DFT results

TaBiV2O10 (P4)
functional: GGA-PBEsol
enthalpy of formation: -2.08 eV/atom

rhombohedral In6AlSb7 (R3, No. 146)
functional: SevenNet-l3i5 (machine-learned potential)
cell volume per atom: 35.6 Å^3/atom

trigonal Pt2Au (P-3m1, No. 164)
functional: EAM (force field)
cell volume per atom: 15.8 Å^3/atom

tetragonal WGeSi (I4mm, No. 107), +1.5% biaxial strain in the (001) plane
functional: GGA-PBEsol
εzz (z normal to the (001) plane): -0.603 %